Simulation summary

| Formula | Space group | Case | Theory | Remark | Substitution energy [eV] |
|---|---|---|---|---|---|
| Co5Al6 | C2/m | Cd substituting for Al (12-fold site), 1 in 18 | HSE06 | - | 2.30 |
| Ta₂TiC₂ | No. 15 | nitrogen replacing carbon, 1 in 12 | HSE06 | - | -1.15 |
| Sc2VNi9 | P4/mmm | W substituting for V, 1 in 4 | PBEsol | - | 0.39 |
| B-ditantalum pentoxide | - | antimony replacing tantalum, 1 in 8 | MS1 | doubtful: it includes the strain energy of another functional's geometry | 5.20 |
| HfZrTiPdNi3As4 | P1 | P substituting for As (5-fold site), 1 in 12 | MACE-MPA-0 (machine-learned potential) | - | -0.44 |
| pyrochlore lanthanum zirconium oxide | - | tin replacing zirconium, 1 in 8 | HSE06 | - | 5.62 |
| tetragonal copper cadmium germanium selenide | - | aluminum replacing germanium, 1 in 4 | HSE06 | doubtful: it includes the strain energy of another functional's geometry | -1.02 |
| open-framework elemental silicon (Si24) | No. 63 | substitutional rhenium impurity (site 2 of 3), 1 in 36 | LDA | doubtful: it includes the strain energy of another functional's geometry | 3.34 |
| IrAl6Si2 | P31m | Pt substituting for Ir, 1 in 6 | SCAN | doubtful: it includes the strain energy of another functional's geometry | -0.24 |
| Mo₆VNb | No. 123 | titanium replacing molybdenum (site 2 of 3), 1 in 24 | r2SCAN+SOC | - | -0.24 |
| ordered In₀.₄Al₀.₆P₀.₄As₀.₆ | No. 8 | tin replacing aluminum (next to 1 As and 3 P), 1 in 15 | r²SCAN | - | 2.13 |
| L12 Pt₃Cr | No. 221 | rhodium replacing chromium, 1 in 8 | r²SCAN | doubtful | 1.47 |
| In₂RuMg | No. 63 | silver replacing ruthenium, 1 in 6 | PBEsol | - | -0.23 |
| RuPdCaGe₂ | No. 119 | platinum replacing palladium, 1 in 5 | rev-vdW-DF2 | doubtful: it includes the strain energy of another functional's geometry | -0.23 |
| MgCuSb | Cmc21 | Bi substituting for Sb, 1 in 8 | r2SCAN+SOC | doubtful: it includes the strain energy of another functional's geometry | 0.72 |
| zinc orthosilicate | No. 122 | carbon replacing zinc, 1 in 8 | PET-OMat-S+D3(BJ) (machine-learned potential) | - | 6.64 |
| Co₃Ti₂Si | No. 194 | hafnium replacing titanium, 1 in 12 | SG4 | doubtful: it includes the strain energy of another functional's geometry | -0.09 |
| Pt₉CrSc₂ | No. 123 | manganese replacing scandium, 1 in 4 | BEEF-vdW | doubtful: it includes the strain energy of another functional's geometry | 2.63 |
| Ir₃La₂MgGe₄ | No. 115 | indium replacing magnesium, 1 in 4 | rev-vdW-DF2 | doubtful: it includes the strain energy of another functional's geometry | 0.40 |
| ε-dititanium nitride | No. 136 | tantalum replacing titanium, 1 in 16 | PET-MAD-S 1.6 (machine-learned potential) | - | 0.64 |
| In2Al | C2/c | Ga substituting for Al, 1 in 8 | PET-OMat-S (machine-learned potential) | - | -0.21 |
| AuRu₂Y₃ | No. 123 | cadmium replacing gold, 1 in 4 | PBEsol | - | 1.03 |
| nickel(II) aluminate | No. 141 | hafnium replacing nickel, 1 in 4 | rMS-RPBEl | doubtful: it includes the strain energy of another functional's geometry | -4.80 |
| Zr₄Hf₂CN₅ | No. 47 | sulfur replacing nitrogen (site 1 of 3), 1 in 20 | r²SCAN | - | 2.39 |
| Mg4Ag3Ga | P4/mmm | Zn substituting for Ag (site 2 of 2), 1 in 12 | PBEsol | doubtful | 0.52 |
| ordered Bi₂S₀.₅Te₂.₅ | No. 1 | arsenic replacing tellurium (site 5 of 5), 1 in 15 | HSE06+D3(BJ) | doubtful: it includes the strain energy of another functional's geometry | 1.14 |
| Zn₂Si₃O₈ | No. 12 | cadmium replacing zinc, 1 in 6 | PBEsol | - | 1.56 |
| Ga₇P₂As₃Sb₂ | No. 1 | beryllium replacing gallium (site 7 of 7), 1 in 14 | PBEsol | - | 0.39 |
| Al₂La₃O₇ | No. 139 | indium replacing aluminum, 1 in 8 | BEEF-vdW | doubtful: it includes the strain energy of another functional's geometry | 5.36 |
| Cd₃Mg₃Se₂Te₄ | No. 156 | sodium replacing magnesium (site 2 of 3), 1 in 9 | PET-MAD-S 1.6 (machine-learned potential) | - | 1.08 |
| A15 Mo₃Ge | No. 223 | tin replacing molybdenum, 1 in 24 | r²SCAN | - | 2.98 |
| IrMoSi | No. 62 | aluminum replacing silicon, 1 in 8 | OFR2 | doubtful: it includes the strain energy of another functional's geometry | 0.76 |